Simulation summary

Calculations on one impact of a neutral 6.8 eV Xe atom on pristine Pt(111) (incident axis tilted 30° from the surface normal, two top-layer Pt atoms 1.00 and 1.90 Å off axis, slab T = 0 K) with r2SCAN molecular dynamics (remark: not checked against measurements; one trajectory, not a mean) yield an E_kin(reflected Xe) of 2.05 eV, a scattered Xe energy normalized to its incident energy of 30.1 %, a θ_f (scattered Xe, from normal) of 41 ° and a scattering angle of reflected Xe relative to the incident direction of 114 °.